Computed values

| Compound | Space group | Case | Theory | Remark | Result |
|---|---|---|---|---|---|
| Mg2ZnCd5O8 (magnesium zinc cadmium oxide) | #8 | - | DFT-PBEsol | - | V/N 14.4 Å3/atom |
| SiGe3O8 | #156 | - | rSCAN | doubtful: it includes the strain energy of another functional's geometry | formation energy per atom -1.96 eV per atom |
| claudetite (As2O3) | P21/c | sheet, 1 layer | r2SCAN+rVV10 | doubtful: it includes the strain energy of another functional's geometry | formation energy per atom -1.24 eV per atom |
| Sr2CuO4 (strontium copper oxide) | #139 | - | PBE+D3(BJ) | - | formation energy per atom -1.89 eV per atom |
| Al2B3P5 | #8 | (010) facet, 6.8 Å slab | DFT-PBEsol | - | electron affinity 4.80 eV |
| YScInN3 (yttrium scandium indium nitride) | #44 | (010) facet, 7.0 Å slab | DFT-PBEsol | - | theoretical E_gap 1.16 eV |
| FeNiAs4 (iron nickel arsenide) | #166 | silicon substitutional on arsenic (4-fold site), substituted fraction x = 1/16 | PET-OMat-S (machine-learned potential) | - | ΔE_sub -0.04 eV |
| 3R-molybdenum diselenide | #160 | 2D sheet, 3L | DFT (LDA) | - | harmonic mean of the directional hole effective masses 0.948 m_e |
| Ca2Mg3In intermetallic | #166 | cadmium substitutional on magnesium, substituted fraction x = 1/12 | PET-MAD-S 1.6 (machine-learned potential) | - | ΔE_sub -0.39 eV |
| In2Al2BAs5 | Cm | (010) surface, 4.0 Å film | DFT (LDA) | - | electron affinity 3.91 eV |
| NaBiH6 (sodium bismuth hydride) | #148 | ε_biaxial = -1.5%, strain plane (0001) | DFT (r2SCAN) | - | DOS within ~0.4 eV of E_F 0.049 states/eV per atom |
| AlIn4As2Sb3 | #8 | (010) facet, 4.5 Å slab | hybrid DFT (HSE06) | - | theoretical smallest direct gap 2.105 eV |